Computed values

We ran PW91 on potassium magnesium arsenide (KMgAs) in P4/nmm (under biaxial strain of +3% in the (100) plane, other dimensions fixed) and found that its energy relative to the unstrained cell is 9.561 meV/atom and its mean in-plane stress, positive in tension is 1.647 GPa. We ran r2SCAN meta-GGA on chromium gold oxide (Cr2AuO4) in Fd-3m and found that its magnetic moment is 0.71 μB per atom. We ran WC on LiZnAuSn in F-43m and found that its density of states within about 0.2 eV of the Fermi level is 0.248 states/eV per atom and its mean Fermi velocity is 10.44 10⁵ m/s. We ran SevenNet-l3i5 (machine-learned potential) on YSi2TaO8 in I-4m2 and found that its formation energy is -2.94 eV per atom.